Computed values

formula & system & method & remark & result \\
\hline
atomic boron adsorbed as a layer on Ir(111) & 1.03 nm² cell & r2SCAN+rVV10//rev-vdW-DF2 & the surface itself rearranges & E_f per adsorbate at 13.6 nm⁻² (average, referenced to BH3(g) and H2(g)) -1.30 eV; E_f per adsorbate at 15.5 nm⁻² (average, referenced to BH3(g) and H2(g)) -1.29 eV; E_f per adsorbate at 17.4 nm⁻² (average, referenced to BH3(g) and H2(g)) -1.28 eV; E_f per adsorbate at 21.3 nm⁻² (average, referenced to BH3(g) and H2(g)) -1.22 eV \\
atomic iridium on the Si-terminated (011) face of IrSi (axes b < a < c) & 1.57 nm² cell & optB88-vdW//rev-vdW-DF2 & not checked against measurements & average formation energy per adsorbed species at 0.6 per square nanometre, referred to solid iridium 1.10 eV; average formation energy per adsorbed species at 17.8 per square nanometre, referred to solid iridium 0.47 eV; average formation energy per adsorbed species at 19.1 per square nanometre, referred to solid iridium 0.48 eV \\
an adlayer of atomic I on Si-terminated MnP-type RhSi(011) (axes b < a < c) & 1.58 nm² cell & rev-vdW-DF2 & not checked against measurements; lies above a mixture of thinner and denser layers in rev-vdW-DF2 & mean formation energy per adsorbate at 8.2 per nm², against I2(g) -1.19 eV; mean formation energy per adsorbate at 8.8 per nm², against I2(g) -1.12 eV \\
Si* on Si-terminated Mo3Si(110) & 1.35 nm² cell & r2SCAN+rVV10//rev-vdW-DF2 & not checked against measurements; at best metastable in rev-vdW-DF2 & E_f per adsorbate at 20.7 nm⁻² (average, referenced to SiH4(g) and H2(g)) 0.00 eV \\
an adlayer of Me-amd on Al-terminated θ-CuAl2(001) & 1.46 nm² cell, Me-amd: N,N'-dimethylacetamidinate & rev-vdW-DF2 & not checked against measurements & average formation energy ΔE_form per adsorbed species at 0.7 adsorbates/nm², with gaseous CH4, NH3 and H2 as references 2.38 eV; average formation energy ΔE_form per adsorbed species at 1.4 adsorbates/nm², with gaseous CH4, NH3 and H2 as references 2.38 eV; average formation energy ΔE_form per adsorbed species at 2.1 adsorbates/nm², with gaseous CH4, NH3 and H2 as references 2.42 eV; average formation energy ΔE_form per adsorbed species at 2.7 adsorbates/nm², with gaseous CH4, NH3 and H2 as references 2.53 eV; average formation energy ΔE_form per adsorbed species at 3.4 adsorbates/nm², with gaseous CH4, NH3 and H2 as references 2.76 eV \\
adlayer of MeCp on Si-terminated PtSi(011) (axes b < a < c) & 1.58 nm² cell & r2SCAN+rVV10//rev-vdW-DF2 & not checked against measurements & E_f per adsorbate at 0.6 nm⁻² (average, referenced to CH4(g) and H2(g)) 5.64 eV; E_f per adsorbate at 1.3 nm⁻² (average, referenced to CH4(g) and H2(g)) 5.64 eV; E_f per adsorbate at 1.9 nm⁻² (average, referenced to CH4(g) and H2(g)) 5.67 eV; E_f per adsorbate at 2.5 nm⁻² (average, referenced to CH4(g) and H2(g)) 5.70 eV; E_f per adsorbate at 3.2 nm⁻² (average, referenced to CH4(g) and H2(g)) 5.94 eV; E_f per adsorbate at 5.1 nm⁻² (average, referenced to CH4(g) and H2(g)) 6.33 eV \\
layer of surface-bound methylcyclopentadienyl groups on (111)-oriented platinum & 1.29 nm² cell & RPBE//rev-vdW-DF2 & not checked against measurements & E_f per adsorbate at 0.8 nm⁻² (average, referenced to CH4(g) and H2(g)) 6.72 eV; E_f per adsorbate at 1.6 nm⁻² (average, referenced to CH4(g) and H2(g)) 6.91 eV; E_f per adsorbate at 2.3 nm⁻² (average, referenced to CH4(g) and H2(g)) 7.07 eV; E_f per adsorbate at 3.1 nm⁻² (average, referenced to CH4(g) and H2(g)) 7.58 eV \\
an adlayer of SiCl on Co(0001) & 0.85 nm² cell & r2SCAN+rVV10//rev-vdW-DF2 & not checked against measurements & average formation energy ΔE_form per adsorbed species at 1.2 adsorbates/nm², with gaseous SiH4, HCl and H2 as references -1.75 eV \\
an adlayer of Cp on Al-terminated Al3Ta(110) & 1.86 nm² cell & optB88-vdW//rev-vdW-DF2 & not checked against measurements & E_f per adsorbate at 3.8 nm⁻² (average, referenced to CH4(g) and H2(g)) 5.19 eV; E_f per adsorbate at 4.3 nm⁻² (average, referenced to CH4(g) and H2(g)) 5.32 eV; E_f per adsorbate at 4.8 nm⁻² (average, referenced to CH4(g) and H2(g)) 5.65 eV; E_f per adsorbate at 5.4 nm⁻² (average, referenced to CH4(g) and H2(g)) 5.92 eV \\
atomic boron adsorbed as a layer on Ru(10-11) & 0.93 nm² cell & r2SCAN+rVV10//rev-vdW-DF2 & - & E_f per adsorbate at 22.7 nm⁻² (average, referenced to BH3(g) and H2(g)) -1.47 eV; E_f per adsorbate at 23.8 nm⁻² (average, referenced to BH3(g) and H2(g)) -1.46 eV \\
adlayer of atomic N on N-terminated ε-TaN(10-11) & 1.12 nm² cell & optB88-vdW//rev-vdW-DF2 & not checked against measurements; the surface itself rearranges; lies above a mixture of thinner and denser layers in rev-vdW-DF2 & mean formation energy per adsorbate at 8.0 per nm², against N2(g) -0.24 eV; mean formation energy per adsorbate at 8.9 per nm², against N2(g) -0.12 eV \\
an adlayer of SiH3 on Si-terminated C54-TiSi2(111) & 1.36 nm² cell & optB88-vdW//rev-vdW-DF2 & not checked against measurements; lies above a mixture of thinner and denser layers in rev-vdW-DF2 & E_f per adsorbate at 5.9 nm⁻² (average, referenced to SiH4(g) and H2(g)) -0.27 eV \\
layer of Br adatoms on the (100) surface of HfN with mixed Hf-N termination & 1.03 nm² cell & RPBE//rev-vdW-DF2 & not checked against measurements; the program warned about an electronic state & mean formation energy per adsorbate at 8.8 per nm², against Br2(g) -1.97 eV \\
NH2 adlayer on the Co/Si-terminated CoSi(100) surface & 1.17 nm² cell & rev-vdW-DF2 & not checked against measurements & E_f per adsorbate at 0.9 nm⁻² (average, referenced to NH3(g) and H2(g)) -0.94 eV; E_f per adsorbate at 3.4 nm⁻² (average, referenced to NH3(g) and H2(g)) -0.84 eV; E_f per adsorbate at 5.1 nm⁻² (average, referenced to NH3(g) and H2(g)) -0.77 eV; E_f per adsorbate at 6.8 nm⁻² (average, referenced to NH3(g) and H2(g)) -0.56 eV \\
adlayer of acac on Al-terminated RuAl(100) & 1.07 nm² cell, acac: acetylacetonate & r2SCAN+rVV10//rev-vdW-DF2 & not checked against measurements & average formation energy ΔE_form per adsorbed species at 0.9 adsorbates/nm², with gaseous CH4, H2O and H2 as references 3.69 eV; average formation energy ΔE_form per adsorbed species at 2.8 adsorbates/nm², with gaseous CH4, H2O and H2 as references 3.40 eV; average formation energy ΔE_form per adsorbed species at 3.7 adsorbates/nm², with gaseous CH4, H2O and H2 as references 3.89 eV \\
an adlayer of EtCp on Ni/Si-terminated NiSi(111) & 1.54 nm² cell & r2SCAN+rVV10//rev-vdW-DF2 & not checked against measurements & E_f per adsorbate at 0.6 nm⁻² (average, referenced to CH4(g) and H2(g)) 5.75 eV; E_f per adsorbate at 1.3 nm⁻² (average, referenced to CH4(g) and H2(g)) 5.80 eV; E_f per adsorbate at 1.9 nm⁻² (average, referenced to CH4(g) and H2(g)) 5.87 eV; E_f per adsorbate at 2.6 nm⁻² (average, referenced to CH4(g) and H2(g)) 5.92 eV; E_f per adsorbate at 3.2 nm⁻² (average, referenced to CH4(g) and H2(g)) 6.54 eV \\
tungsten (110) surface with adsorbed N(CH3)2 & 1.14 nm² cell & rev-vdW-DF2 & - & average formation energy ΔE_form per adsorbed species at 0.9 adsorbates/nm², with gaseous CH4, NH3 and H2 as references 0.48 eV; average formation energy ΔE_form per adsorbed species at 1.8 adsorbates/nm², with gaseous CH4, NH3 and H2 as references 0.48 eV; average formation energy ΔE_form per adsorbed species at 2.6 adsorbates/nm², with gaseous CH4, NH3 and H2 as references 0.52 eV; average formation energy ΔE_form per adsorbed species at 3.5 adsorbates/nm², with gaseous CH4, NH3 and H2 as references 0.51 eV; average formation energy ΔE_form per adsorbed species at 5.3 adsorbates/nm², with gaseous CH4, NH3 and H2 as references 0.87 eV \\
layer of O adatoms on the (110) surface of RhAl with mixed Al-Rh termination & 1.01 nm² cell & r2SCAN+rVV10//rev-vdW-DF2 & not checked against measurements; the surface itself rearranges & mean formation energy per adsorbate at 8.9 per nm², against O2(g) -3.14 eV; mean formation energy per adsorbate at 9.9 per nm², against O2(g) -3.10 eV; mean formation energy per adsorbate at 11.9 per nm², against O2(g) -2.94 eV \\
Ni overlayer of adatoms on Si-terminated NiSi2(111) & 1.15 nm² cell & rev-vdW-DF2 & not checked against measurements; lies above a mixture of thinner and denser layers in rev-vdW-DF2 & average formation energy per adsorbed species at 5.2 per square nanometre, referred to solid nickel -0.20 eV \\
an adlayer of atomic N on Si-terminated hexagonal MoSi2(10-11) & 1.07 nm² cell & rev-vdW-DF2 & not checked against measurements; the surface itself rearranges; a forced packing, past saturation & mean formation energy per adsorbate at 15.0 per nm², against N2(g) -0.68 eV \\
atomic boron adsorbed as a layer on Mo(111) & 1.2 nm² cell & optB88-vdW//rev-vdW-DF2 & the surface itself rearranges & E_f per adsorbate at 14.1 nm⁻² (average, referenced to BH3(g) and H2(g)) -1.54 eV \\
C overlayer of adatoms on Si-terminated NbSi2(10-12) & 1.53 nm² cell & rev-vdW-DF2 & not checked against measurements & E_f per adsorbate at 0.7 nm⁻² (average, referenced to CH4(g) and H2(g)) 1.77 eV \\
CH3O/δ-Ni2Si(100), Ni-terminated surface (lattice constants c > a > b) & 1.05 nm² cell & rev-vdW-DF2 & not checked against measurements; the surface itself rearranges; at best metastable in rev-vdW-DF2 & average formation energy ΔE_form per adsorbed species at 11.5 adsorbates/nm², with gaseous CH4, H2O and H2 as references 1.12 eV \\
an adlayer of N(CH3)2 on Si/Ti-terminated Ti5Si3(0001) & 1.44 nm² cell & optB88-vdW//rev-vdW-DF2 & not checked against measurements; its magnetic state may differ from rev-vdW-DF2's; the program warned about an electronic state & average formation energy ΔE_form per adsorbed species at 1.4 adsorbates/nm², with gaseous CH4, NH3 and H2 as references 0.21 eV; average formation energy ΔE_form per adsorbed species at 2.1 adsorbates/nm², with gaseous CH4, NH3 and H2 as references 0.28 eV; average formation energy ΔE_form per adsorbed species at 2.8 adsorbates/nm², with gaseous CH4, NH3 and H2 as references 0.41 eV; average formation energy ΔE_form per adsorbed species at 3.5 adsorbates/nm², with gaseous CH4, NH3 and H2 as references 0.51 eV; average formation energy ΔE_form per adsorbed species at 5.6 adsorbates/nm², with gaseous CH4, NH3 and H2 as references 1.09 eV \\